Simulation summary

* bare (-111) surface of monoclinic ZrO<sub>2</sub>, F atom (bonded to 2 Zr of the surface) of reacted SiF4 (split into F3Si (on O and Zr) and F (on Zr)), θ = 0.75 nm⁻²: r²SCAN ΔSCF on r²SCAN+rVV10 geometries (remark: its lab check passed, but had no case like this; other products may be lower) E<sub>B</sub>(F 1s) (adsorbate-free surface E<sub>vac</sub> = 0, calibrated to one experimental line) 689.13 eV
* scission of surface-bound Si<sub>3</sub>H<sub>8</sub> into surface-bound SiH<sub>3</sub>SiH<sub>2</sub> and SiH<sub>3</sub> on the Co/Si termination of CoSi<sub>2</sub>(110): RPBE//rev-vdW-DF2 (remark: a lower path, on which other bonds change too, may exist; it probably has a faster way to split; only an estimate, as no saddle converged; a reactant or product has no intact minimum) transition-state energy relative to the gas-phase reactant 0.12 eV
* elementary step SiCl<sub>2</sub>(CH<sub>3</sub>)<sub>2</sub>* + * → SiCl(CH<sub>3</sub>)<sub>2</sub>* + Cl* on Ni(111): harmonic transition-state theory on r²SCAN+rVV10//rev-vdW-DF2 (remark: the same calculation in rev-vdW-DF2 missed its lab check on barriers; further bonds break past the saddle) decadic logarithm of the forward rate coefficient in s⁻¹ at 200 °C 6.8, decadic logarithm of the forward rate coefficient in s⁻¹ at 300 °C 7.7, decadic logarithm of the forward rate coefficient in s⁻¹ at 400 °C 8.3, log10 of the site-normalized backward rate constant in s⁻¹ at unit coverages, 300 °C -4.1, reactive sticking coefficient at 300 °C (log10) -3.0
* clean Si0.25Ge0.75(001)-2×1, band of the antisymmetric Ge-H stretch of GeH3 bonded to Si (one mode per cell) at the reacting site after the step GeH4(g) → GeH3* + H* (at the two atoms of one dimer (bare Si and bare Si)), 2.5 nm² cell: rev-vdW-DF2 (remark: not checked against measurements; the product may have lower forms) IR intensity per cell with the field normal to the surface 0.1 km/mol
* the reaction CHNH* → HCN* + H* on Al-terminated RuAl(100): r²SCAN+rVV10//rev-vdW-DF2 (remark: the same calculation in rev-vdW-DF2 missed its lab check; a much lower path may exist) reaction barrier measured from the adsorbed reactant 1.79 eV
* the gas-phase ion-pair formation e⁻ + HOCH2CH2OH → CH2CH2OH⁺ (rearranged) + OH⁻ + e⁻, parent molecule: ethylene glycol: PBE0-D3(BJ)//ωB97X-D3(BJ) (remark: not checked against measurements) thermochemical threshold at 0 K 8.75 eV
* Ge<sub>0.875</sub>Sn<sub>0.125</sub> (001) 2x1, clean, fully strained to Ge, in-plane strain −1.9%, reaction PH3(g) → PH2* + H* (dissociative adsorption) at the two atoms of one dimer (bare Ge and bare Ge), surface cell area 2.56 nm²: rev-vdW-DF2//r²SCAN+rVV10 (remark: r2SCAN+rVV10 missed its lab check on barriers; one random arrangement of the alloy) activation barrier relative to the adsorbed state 0.90 eV, saddle-point energy relative to the separated reactants 0.10 eV, E<sub>a</sub>,rev 1.25 eV
* rhombohedral GeTe, In incorporated on the Ge sublattice (In<sub>Ge</sub>): r²SCAN+rVV10 nearest-neighbour In–Te distance, charge state -1 3.04 Å, off-center displacement of In (charge state -1) 0.13 Å
* aqueous reaction H2O2 + H8Si4 (SMILES [SiH2]1[SiH2][SiH2][SiH2]1) → H2O + H8OSi4 (SMILES O1[SiH2][SiH2][SiH2][SiH2]1), un-ionized molecules at 1 M in pure water, without explicit solvation: r²SCAN-D4/SMD//B3LYP-D4 (remark: checked against only a few measurements) free energy of reaction ΔG<sub>r</sub> (T = 25 °C) -507.1 kJ/mol
* tetragonal polymorph of HfO<sub>2</sub> (P42/nmc) with 6.25% of its cation sites taken by La and 6.25% by Nb, epitaxially strained to the (001) plane of the polar phase at 0% biaxial strain, in its own lowest-energy orientation, single Hf<sub>28</sub>La<sub>2</sub>Nb<sub>2</sub>O<sub>64</sub> SQS: HSE06 on r²SCAN+rVV10 geometries (remark: not checked against measurements; the tetragonal cell is distorted, and is tetragonal only on average) calculated E<sub>gap</sub> (counting any defect levels) 4.75 eV
* amorphous form of In<sub>2</sub>O<sub>3</sub>, In atom (neighbours O at 2.08, 2.13, 2.15, 2.18 and 2.20 Å; nearest metal In at 3.25 Å; 2.57 Å from the defect) at interstitial H (charge +1; as a hydroxyl; nearest metals In at 2.6 Å, In at 2.6 Å, In at 2.7 Å, In at 3.1 Å and In at 3.3 Å): HSE06 on r²SCAN geometries (remark: such values missed their lab check, which had only other elements; a learned potential made the glass) quadrupole coupling constant C_Q of ¹¹⁵In 295 MHz, asymmetry η<sub>Q</sub> of the quadrupole coupling tensor 0.35
* an isolated pair of neutral Lu and W atoms, lowest electronic state found, relative to the separate atoms: scalar-relativistic Hartree-Fock (remark: not checked against measurements) pair interaction energy at an interatomic distance of 0.4 Å 9980.4 eV, pair interaction energy at an interatomic distance of 0.45 Å 6949.0 eV, pair interaction energy at an interatomic distance of 0.5 Å 4899.6 eV, pair interaction energy at an interatomic distance of 0.6 Å 2498.3 eV, pair interaction energy at an interatomic distance of 0.7 Å 1333.0 eV, pair interaction energy at an interatomic distance of 0.8 Å 752.5 eV
* ZrO<sub>2</sub> (polar orthorhombic Pca2₁) doped with Ca on 6.25% of the cation sublattice and charge-balanced by vacancies on 3.12% of O sites, zero stress, single Zr<sub>30</sub>Ca<sub>2</sub>O<sub>62</sub> SQS, single domain, axis 1 ∥ long axis, axis 3 ∥ P (fluorite reference): GGA-PBEsol (remark: not checked against measurements; the polar phase is strongly distorted) second-order elastic constant C11 316 GPa, second-order elastic constant C22 395 GPa, second-order elastic constant C33 390 GPa, second-order elastic constant C23 133 GPa, second-order elastic constant C13 108 GPa, second-order elastic constant C12 129 GPa
* H-covered Ge(110) surface, apart from the reacting sites, reaction SiH3* → SiH* + H2(g) (elimination from an adsorbed fragment; the group's H leaves with one of its own H atoms) at two bonded surface atoms (Ge-SiH3 and Ge-H), surface cell area 1.36 nm²: ωB97M-V//r²SCAN+rVV10 (remark: not checked against measurements) E<sub>rxn</sub> to fully separated products 2.23 eV, reaction energy to the adsorbed products, before desorption 2.13 eV, product desorption energy 0.10 eV
* gaseous SiOI, name: iodooxosilicon: ωB97M-V//ωB97X-D3(BJ) ionization energy (adiabatic) 8.71 eV
* gaseous dimethylcadmium (CdMe2), Cd atom (bonded to 2 C), one molecule in free space: r²SCAN ΔSCF on r²SCAN+rVV10 geometries (remark: its lab check passed, but lacked some of these elements; its calibration, in a metal, may not carry over) vacuum-referenced Cd 3d5/2 core-level binding energy calibrated against one experimental peak 411.73 eV
* solid Sc(C5HMe4)2(allyl) (C5HMe4 has SMILES Cc1c(C)c(C)[cH-]c1C), molecular crystal, space group P21/c, 4 formula units per primitive cell: r²SCAN-D4//rev-vdW-DF2 (remark: the same calculation in rev-vdW-DF2 missed its lab check on differences between like compounds) static sublimation energy without vibrational contributions 111.9 kJ/mol, estimated sublimation enthalpy ΔH<sub>sub</sub> at 298 K (static ΔE<sub>sub</sub> − 2RT) 106.9 kJ/mol, D4 vdW part of the vibrationless sublimation energy 77.0 kJ/mol
* Se on Pd's site in free-standing monolayer PdSe2 (pentagonal): HSE (remark: such values missed their lab check) ε(+1/0) − E<sub>v</sub> -0.09 eV, E<sub>c</sub> − ε(+1/0) 2.30 eV, vacuum-referenced (+1/0) charge transition level -6.07 eV, ε(0/-1) − E<sub>v</sub> 2.44 eV, E<sub>c</sub> − ε(0/-1) -0.22 eV, vacuum-referenced (0/-1) charge transition level -3.54 eV
* interstitial hydrogen just below the Al/Rh-terminated (110) surface of RhAl, weakest-bound H at 10.6 atoms/nm² (8/cell), most stable subsurface site at depth ≤ 2.15 Å, others still adsorbed: rev-vdW-DF2 H vib. freq. (fixed host, min. of 3 modes) 929 1/cm, vibrational wavenumber of H in the frozen host (intermediate mode of three) 964 1/cm, ν<sub>max</sub>(H) (highest of 3 modes, fixed host) 1505 1/cm
* elementary step SiClI<sub>3</sub>* + * → SiClI<sub>2</sub>* + I* on TaSi<sub>2</sub>(10-12) with Si termination: harmonic transition-state theory on rev-vdW-DF2 (remark: this method missed its lab check on barriers) decadic logarithm of the forward rate coefficient in s⁻¹ at 200 °C 11.3, decadic logarithm of the forward rate coefficient in s⁻¹ at 300 °C 11.5, decadic logarithm of the forward rate coefficient in s⁻¹ at 400 °C 11.7, reactive sticking coefficient at 300 °C (log10) -0.2
* OH-terminated α-Al<sub>2</sub>O<sub>3</sub>(0001) with 15.3 bridging OH nm⁻², band of the antisymmetric Mo-F stretch of F bonded to Mo (the lower in wavenumber of 2 such; 2 modes per cell) at the reacting site after the step O-MoF5* + H2O → O-MoF4(OH)* + HF (earlier: MoF6 binds at O-H and loses F as HF), 1.4 nm² supercell: r²SCAN+rVV10 (remark: the product may have lower forms) mean bond distance of the stretching bonds 1.893 Å, Cartesian harmonic force constant k coupling the two atoms along their bond 17.8 eV/Å²
* model native oxide of W: a-WO<sub>3</sub>, 4.1 OH nm⁻², reaction O-H* + HfCpCl3 → O-Hf(C5H5)Cl2* + HCl (HfCpCl3 = trichloro(cyclopentadienyl)hafnium), 1.46 nm² surface unit cell: HSE06-D3(BJ)//r²SCAN+rVV10 (remark: not checked against measurements; one patch of a glass that a learned potential made) reaction energy from the separated reactants to the adsorbed products -0.85 eV, reaction energy from the separated reactants to the separated products -0.81 eV, by-product desorption energy 0.04 eV
* isolated neutral Br–Ba atom pair, lowest potential curve found, separated-atom asymptote set to zero: scalar-relativistic ωB97M-V (remark: not checked against measurements) pair interaction energy at an interatomic distance of 2.2 Å -0.626 eV, pair interaction energy at an interatomic distance of 2.4 Å -2.770 eV
* antipolar orthorhombic (Pbca) ZrO2 with Ce on 12.5% of the cation sites, with the dopants clustered on neighbouring sites, Zr<sub>28</sub>Ce<sub>4</sub>O<sub>64</sub> supercell, zero stress: HSE06 on r²SCAN+rVV10 geometries (remark: not checked against measurements) calculated E<sub>gap</sub> (counting any defect levels) 3.99 eV
* gaseous POBr⁺, doublet, cation of: bromooxophosphorus: ωB97X-D3(BJ) harmonic wavenumber of normal mode 1 of 3 in order of increasing frequency 235 1/cm, harmonic wavenumber of normal mode 2 of 3 in order of increasing frequency 425 1/cm, harmonic wavenumber of normal mode 3 of 3 in order of increasing frequency 1322 1/cm
* interstitial H in amorphous Ga-Zn oxide (Ga:Zn = 1:2), 156-atom sample no. 2: HISS (remark: a learned potential made the glass; not checked against measurements) E<sub>c</sub> − E(+1/-1) between the ground-state sites of the two charge states (q = -1: hydride only) -0.38 eV, thermodynamic (+1/-1) level measured downwards from the conduction band minimum, with the site optimized separately for each charge state -0.38 eV
* low-density a-InGaZnO<sub>4</sub> model with ρ = 4.75 g·cm⁻³, O atom (bonded to 1 In, 1 Ga and 1 Zn; 2.34 Å from the defect) at interstitial H (charge -1; as a hydroxyl; nearest metals Zn at 2.3 Å, In at 2.6 Å, In at 2.7 Å, In at 2.8 Å and Ga at 2.9 Å): LAK on r²SCAN geometries (remark: such values missed their lab check; a learned potential made the glass; metals trap two of the electrons, and in HSE06 such forms are almost never as stable as charge +1; includes a lasting rearrangement of the glass) ¹⁷O C_Q 3.52 MHz
* a free-standing (011) film of 8 cation layers cut from polar orthorhombic (Pca21) HfO2, polar axis c, 1×2 cell, with 1 × (F⁻ added on the positive face and O replaced by F on the negative face) per 74 Å² cell: r²SCAN+rVV10 (remark: not checked against measurements) mean cation–anion bond length in cation layer 1 (numbered from the positively polarized face) 2.089 Å, mean cation–anion bond length in cation layer 2 (numbered from the positively polarized face) 2.134 Å, mean cation–anion bond length in cation layer 3 (numbered from the positively polarized face) 2.113 Å, mean cation–anion bond length in cation layer 4 (numbered from the positively polarized face) 2.126 Å, mean cation–anion bond length in cation layer 5 (numbered from the positively polarized face) 2.118 Å, mean cation–anion bond length in cation layer 6 (numbered from the positively polarized face) 2.116 Å
* amorphous mixed oxide of indium, gallium and zinc in the atomic proportions 10:1:1, Zn atom (bonded to 5 O; 2.34 Å from the defect) at an O vacancy holding two H (charge +2; as one H on metal and a hydroxyl; the missing O was bonded to 2 In, 1 Ga and 1 Zn; nearest metals In at 2.1 Å, Zn at 2.2 Å, In at 2.2 Å, Ga at 2.4 Å and Ga at 3.7 Å): HSE06 on r²SCAN geometries (remark: such values missed their lab check; a learned potential made the glass) ⁶⁷Zn quadrupolar coupling constant C_Q 10.6 MHz
* amorphous mixed oxide of indium, gallium and zinc in the atomic proportions 2:1:3, O atom (bonded to 1 In and 3 Zn; 2.98 Å from the defect) at interstitial H (charge -1; as a hydroxyl; nearest metals Zn at 2.4 Å, Zn at 2.6 Å, In at 2.7 Å, In at 2.7 Å and Zn at 2.8 Å): LAK on r²SCAN geometries (remark: such values missed their lab check; a learned potential made the glass; it may ionize in a larger cell; metals trap two of the electrons, and in HSE06 such forms are almost never as stable as charge +1; includes a lasting rearrangement of the glass) ¹⁷O C_Q 2.66 MHz
* HF adsorbed on Mo(321) precovered with 7.2 F per nm², 1.11 nm² cell: rev-vdW-DF2 (remark: an adsorbed state may be short-lived) shortest adsorbate-to-substrate F–Mo bond distance 2.47 Å, d_F–H of the adsorbed species 0.96 Å
* Co (space group P6<sub>3</sub>/mmc), randomly located nitrogen interstitial defects (N_i), 6.2 per 100 host sites, ferromagnetic initial configuration: GGA-PBEsol electronic density of states at the Fermi energy, N(E<sub>F</sub>) 0.91 states/(eV atom)